* 2H-copper(I) gallium oxide (P63/mmc), -0.5% biaxial strain in the (0001) plane: DFT-PBE lattice strain perpendicular to the (0001) planes 0.205 %
* GaTi6As (P-6m2), -1% biaxial strain in the (0001) plane: DFT-PBEsol lattice strain perpendicular to the (0001) planes 0.698 %
* AlGaNAs (P3m1), -1.6% biaxial strain in the (0001) plane: DFT-PBEsol lattice strain perpendicular to the (0001) planes 0.931 %
* GaTlSeTe (P-6m2), +3% biaxial strain in the (0001) plane: PBE+D3(BJ) lattice strain perpendicular to the (0001) planes -2.341 %
* tellurium-I, +0.75% biaxial strain in the (0001) plane: PBE+D3(BJ) lattice strain perpendicular to the (0001) planes -0.572 %
* ordered W0.75Mo0.25Se2 (P-6m2), -1% biaxial strain in the (0001) plane: PBE+D3(BJ) lattice strain perpendicular to the (0001) planes 0.407 %
* ScGe2SbTe5 (P3m1), +2% biaxial strain in the (0001) plane: rev-vdW-DF2 lattice strain perpendicular to the (0001) planes -1.591 %
* trigonal elemental selenium, -0.5% biaxial strain in the (0001) plane: PBE+D3(BJ) lattice strain perpendicular to the (0001) planes 0.275 %